First-principles data

According to DFT (PBEsol), a neutral Cu vacancy in CuCr2S4 in I41/amd (28-atom cell, from the pure elements) has a formation energy E_f of 1.20 eV.

At the DFT (PBE) level, a (1 0 0) slab of beta-SbO2 (8.7 Å film) (remark: doubtful: it includes the strain energy of another functional's geometry) shows an E_surf of 0.98 J/m^2.

According to DFT (PBEsol), a (11-20) slab of trigonal CaCuAlSb2 in P3m1, No. 156 (6.6 Å film) has an avg. NN distance r_NN of 2.687 Å, a film thickness measured between the outermost atomic centers of 4.856 Å and a separation of the closest pair of atoms of 2.529 Å.

At the HSE06@PBE level, the Mo_S× defect in hexagonal MoSSe in P-6m2, No. 187 (under +2% of biaxial strain in the (0001) plane, 24-atom cell) shows a cell spin magnetic moment of 2 μ_B and a highest spin moment of any atom of 1.685 μ_B.

According to r2SCAN meta-GGA, the H_i× defect in monoclinic ordered In0.25Al0.75N in Cm, No. 8 (32-atom cell, from the pure elements) (remark: doubtful: it includes the strain energy of another functional's geometry) has a formation energy E_f of 2.62 eV.

At the DFT-LDA level, orthorhombic TaRuO4 in Cmmm, No. 65 shows a density of states within about 0.2 eV of the Fermi energy of 0.632 states/eV per atom.

According to r2SCAN meta-GGA, a (0 1 0) slab of monoclinic NbW2Mo2 in Cm, No. 8 (4.5 Å film) has a calculated electronic band gap of 0.00 eV.

As measured, bulk Ta2O5 (phase not stated) has a band gap of 3.9 eV. According to DFT (PBEsol), the (010) surface of Ta2O5 in Pmmn (13.0 Å film) has a calculated electronic band gap of 0.91 eV.

According to r2SCAN+D3(BJ), a 2D slab of monoclinic ordered Hf0.5Zr0.5S2 in C2/m, No. 12 (2 layers) has an avg. NN distance r_NN of 2.545 Å, a thickness excluding van der Waals radii of 8.765 Å and an average spacing between adjacent layers of 5.883 Å.

At the DFT-LDA level, the (11-20) surface of CdHg4Te5 in R3m (6.9 Å film) shows an EA of 4.10 eV.

At the PBE+D3(BJ) level, MgCdSe2 in P3m1 (remark: doubtful: it includes the strain energy of another functional's geometry) shows a ΔE_f of -0.88 eV per atom.

At the DFT (PBEsol) level, tetragonal K2PtH4 in I4/mmm, No. 139 shows a ΔE_f of -0.42 eV per atom.

According to MS2, the V_Mg× defect in rhombohedral ordered Mg0.5Zn0.5HfO3 in R3, No. 146 (40-atom cell) has a cell spin magnetic moment of 2 μ_B and a highest spin moment of any atom of 0.359 μ_B.

At the DFT-LDA level, a (0 1 0) slab of orthorhombic BaZn2As2 in Pnma, No. 62 (6.3 Å film) shows an EA of 3.74 eV.

At the DFT (PBEsol) level, a (1 0 0) slab of orthorhombic AgAuTe in Cmcm, No. 63 (8.8 Å film) shows an EA of 4.31 eV.

At the PW91 level, the (010) surface of TiIrO4 in Cmmm (13.0 Å film) (remark: doubtful: it includes the strain energy of another functional's geometry) shows an E_surf of 0.88 J/m^2.

According to PW91, monoclinic ordered Zr0.5Ti0.5Si0.5Ge0.5 in Pm, No. 6 has a density of states within about 0.4 eV of the Fermi energy of 0.411 states/eV per atom.

According to DFT (PBE), tetragonal YCuCoP2 in I-4m2, No. 119 has a ΔE_f of -0.82 eV per atom.

According to r2SCAN meta-GGA, N substituting for C (site 2 of 6) in TiSiC2 in P3m1 (1 in 24) has a unit-cell parameter a of 3.184 Å, a cell parameter along the c axis of 15.93 Å, an average distance from the dopant site to its 4 nearest neighbors of 1.970 Å and a ΔV_atom/V_atom of -0.349 %.

According to r2SCAN meta-GGA, a neutral Al vacancy (site 1 of 3) in Al6P5N in P31m (36-atom cell, from the pure elements) has a formation energy E_f of 5.50 eV.

According to rVV10, the I_Te defect (site 2 of 3) in trigonal VMoSTe3 in P3m1, No. 156 (1 in 12) has a substitution energy E_sub of -0.47 eV.

At the DFT (PBEsol) level, hexagonal TiMoN2 in P-6m2, No. 187 (remark: without LO-TO splitting) shows a top zone-centre optical mode of 605 cm-1.

According to DFT (PBE), the S_Cl defect in PbFCl-type LaOCl (1 in 8) has a unit-cell parameter a of 4.123 Å, a cell parameter along the c axis of 7.039 Å, an average distance from the dopant site to its 18 nearest neighbors of 3.488 Å and a ΔV_atom/V_atom of 0.458 %.

At the rev-vdW-DF2 level, the V_Se× defect in trigonal ordered MoSe0.5Te1.5 in P3m1, No. 156 (24-atom cell, from the pure elements) shows a formation energy E_f of 3.43 eV.